PdPtSeTe [Pmm2, No. 25]
functional: DFT-r2SCAN
remark: doubtful: it includes the strain energy of another functional's geometry
formation energy: -0.3 eV per atom

B3PAsSb [P3m1, No. 156]
functional: MS2
remark: doubtful: it includes the strain energy of another functional's geometry
formation energy: 0.0 eV per atom

Ge2ZrTiO6 [P4/mmm]
functional: DFT (LDA)
formation energy: -2.3 eV per atom

Cd4Be3SeTe6 [R3m, No. 160]
functional: PET-MAD-S 1.6 (machine-learned potential)
formation energy: -0.5 eV per atom

NiAg [Pm-3m]
functional: DFT-PBEsol
formation energy: 0.3 eV per atom

Cr2Cl5 [C2/c, No. 15]
functional: MACE-MPA-0 (machine-learned potential)
formation energy: -1.0 eV per atom

Al2SbI [P-6m2]
functional: DFT (LDA)
formation energy: 0.1 eV per atom

RuIrGeSi [P4mm]
functional: DFT-PBEsol
formation energy: -0.4 eV per atom

SnSi3O8 [C2, No. 5]
functional: SevenNet-0+D3(BJ) (machine-learned potential)
formation energy: -2.5 eV per atom

InGaNAs [P3m1, No. 156]
functional: PBE+D3(BJ)
formation energy: 0.0 eV per atom

Ti4Ga3Al [Pmmm, No. 47]
functional: MACE-MPA-0 (machine-learned potential)
formation energy: -0.5 eV per atom

stishovite (SiO2) [P4_2/mnm, No. 136]
functional: BLYP+D4
formation energy: -2.8 eV per atom
lab value: formation enthalpy -3.0207 eV/atom (stishovite, 298 K)

Mo4S5SeTe2 [Cm, No. 8]
functional: SCAN
remark: doubtful: it includes the strain energy of another functional's geometry
formation energy: -0.7 eV per atom

Au2In2SnSb [P-4m2, No. 115]
functional: DFT-PBE
remark: doubtful: it includes the strain energy of another functional's geometry
formation energy: -0.1 eV per atom

Ag2PdSn [P3m1]
functional: PET-OMat-S (machine-learned potential)
formation energy: -0.1 eV per atom

Bi5AsSe3Te3 [P3m1, No. 156]
functional: PBE+D3(BJ)
formation energy: -0.2 eV per atom

TaN [I4_1md, No. 109]
functional: optB88-vdW
remark: doubtful: it includes the strain energy of another functional's geometry
formation energy: -1.3 eV per atom
lab value: TaN (phase not stated): formation enthalpy -252.3 kJ/mol (298 K)

γ-GaSe [R3m, No. 160]
functional: PET-OMAD-S+D3(BJ) (machine-learned potential)
formation energy: -0.5 eV per atom
lab value: GaSe (phase not stated): formation enthalpy -35 kcal/mol (298 K, combustion calorimetry)

Y2BiP3 [P-6m2]
functional: DFT-PBE
remark: doubtful: it includes the strain energy of another functional's geometry
formation energy: -0.8 eV per atom

Cs4BiTaF12 [P-3m1, No. 164]
functional: DFT-PBE
formation energy: -2.9 eV per atom

AlGaO3 [R32]
functional: revPBE
formation energy: -2.2 eV per atom

Hf2ZrSiO8 [Pmm2, No. 25]
functional: DFT-PBE
formation energy: -3.0 eV per atom

Mg2ZnO3 [P-6m2, No. 187]
functional: BLYP+D3
remark: doubtful: it includes the strain energy of another functional's geometry
formation energy: -2.6 eV per atom

LiZr2S4 [C2/m, No. 12]
functional: DFT-r2SCAN
formation energy: -1.8 eV per atom

SbAsNb2O8 [P1]
functional: WC
remark: doubtful: it includes the strain energy of another functional's geometry
formation energy: -2.1 eV per atom

Ga3N2As [P3m1, No. 156]
functional: DFT (LDA)
remark: doubtful: it includes the strain energy of another functional's geometry
formation energy: -0.3 eV per atom

In5P3Sb2 [R3m, No. 160]
functional: DFT-PBEsol
formation energy: -0.1 eV per atom

Ge7C [P3m1, No. 156]
functional: DFT-PBE
formation energy: 0.3 eV per atom

Ga4TeSe3 [P3m1, No. 156]
functional: rVV10
formation energy: -0.5 eV per atom

C14 Laves phase TiFe2 [P6_3/mmc, No. 194]
functional: DFT-PBE
remark: doubtful
formation energy: -0.3 eV per atom
lab value: formation enthalpy -87.4 kJ/mol

Mg3Au [P6_3/mmc, No. 194]
functional: LAK
remark: doubtful: it includes the strain energy of another functional's geometry
formation energy: -0.4 eV per atom

rhombohedral GeSe [R3m, No. 160]
functional: DFT (LDA)
formation energy: -0.3 eV per atom
lab value: GeSe (Pnma): formation enthalpy -50.3 kJ/mol (298.15 K)